Computed values

Formula; Case; Method; Remark; Result
bare W(110); "reaction Ru(tmm)(CO)3 → C7H5O3Ru* + H* (by C-H scission; Ru(tmm)(CO)3 = tricarbonyl(trimethylenemethane)ruthenium) at a full inhibitor layer of ethanol (bound by EtOH → C2H5O* + ½ H2; 6.7 per nm²), 1.48 nm² cell"; rev-vdW-DF2//r2SCAN+rVV10; "not checked against measurements; the inhibitors move aside, over an unknown barrier; the top may be a constrained point on the way into the layer"; "ETS − E(separated reactants) 2.79 eV; ETS(inhibited) − ETS(uninhibited), each at its best site 7.79 eV"
a-HfO2 with 6.7 F/nm²; reaction HfCl4 → HfCl3* + Cl*, surface cell area 1.19 nm²; HSE06-D3(BJ)//r2SCAN+rVV10; "r2SCAN+rVV10 missed its lab check on barriers; a lower path may exist; an unconfirmed saddle; one patch of a glass that a learned potential made; the saddle may be that of another motion; the slab has a lower form"; ETS − E(separated reactants) -1.50 eV
pristine Pt(111); "reaction [C5H4N]* + MoCl5 → Cl* + [C5H4N]MoCl4* at a full inhibitor layer of pyridine (bound by pyridine → C5H4N* + ½ H2; 4.2 per nm²), surface cell area 1.67 nm²"; rev-vdW-DF2//r2SCAN+rVV10; "not checked against measurements; from a constrained structure, not a true saddle"; ETS − E(separated reactants) -0.16 eV
methyl-functionalized amorphous SiO2 (model of SiOCH) with 2.8 Si-CH3/nm² and 1.4 OH/nm²; "reaction [C7H18NO2Si]* + Ru(tmm)(CO)3 → [C7H18NO2Si]Ru(tmm)(CO)2* + CO (Ru(tmm)(CO)3 = tricarbonyl(trimethylenemethane)ruthenium) at a full inhibitor layer of (3-aminopropyl)triethoxysilane (bound by APTES + H* → SiC7H18NO2* + C2H6O; 0.7 per nm²), surface cell area 1.45 nm²"; ωB97M-V//r2SCAN+rVV10; "not checked against measurements; an unconfirmed saddle; one patch of a glass that a learned potential made; the slab may have a lower form"; "ETS − E(separated reactants) 1.14 eV; transition-state energy relative to the adsorbed state 1.85 eV"
disordered RuO2 adlayer on Ru(0001) with surface OH coverage of 3.8 per nm² (model of native RuOx on Ru); "reaction Ru(EtCp)2 → C14H17Ru* + H* (by C-H scission; Ru(EtCp)2 = bis(ethylcyclopentadienyl)ruthenium) at a full inhibitor layer of bis(dimethylamino)dimethylsilane (bound by SiMe2(NMe2)2 + H* → SiC4H12N* + C2H7N; 1.9 per nm²), surface cell area 1.57 nm²"; r2SCAN+rVV10; "not checked against measurements; an unconfirmed saddle; one patch of a glass that a learned potential made"; "ETS − E(separated reactants) 2.12 eV; transition-state energy relative to the adsorbed state 2.95 eV; ETS(inhibited) − ETS(uninhibited), each at its best site 2.54 eV"
OH-covered wurtzite CoO(0001) (5.7 bridging OH/nm²) as a model for the native oxide on Co; "reaction [C6H6N]* + MoO2Cl2 → Cl* + [C6H6N]MoO2Cl at a full inhibitor layer of aniline (bound by aniline + OH* → C6H6N* + H2O; 3.6 per nm²), less one molecule per cell,, surface cell area 1.40 nm²"; HSE06-D3(BJ)//r2SCAN+rVV10; "not checked against measurements; an unconfirmed saddle"; "ETS − E(separated reactants) -1.58 eV; transition-state energy relative to the adsorbed state 0.59 eV"
pristine Cu(100); "reaction Hf(NMe2)4 → Hf(NMe2)3* + NMe2* (Hf(NMe2)4 = tetrakis(dimethylamido)hafnium) at a full inhibitor layer of butanethiol (bound by BuSH → C4H9S* + ½ H2; 5.9 per nm²), less one molecule per cell,, surface cell area 1.01 nm²"; optB88-vdW//r2SCAN+rVV10; "not checked against measurements; a surface atom is drawn up, over an unknown barrier; from a constrained structure, not a true saddle; its electronic state is in doubt; the reference layer relaxed to a lower form"; "ETS − E(separated reactants) 3.05 eV; transition-state energy relative to the adsorbed state 3.99 eV"
pristine Ru(0001); "reaction Co(CO)3(NO) → Co(CO)3(NO)* (between the inhibitors) at a full inhibitor layer of (dimethylamino)trimethylsilane (bound by SiMe3(NMe2) → SiC5H14N* + ½ H2; 1.9 per nm²), surface cell area 1.57 nm²"; optB88-vdW//r2SCAN+rVV10; "not checked against measurements; the inhibitors move aside, over an unknown barrier; the top may be a constrained point on the way into the layer"; "ETS − E(separated reactants) 0.18 eV; transition-state energy relative to the adsorbed state 0.67 eV"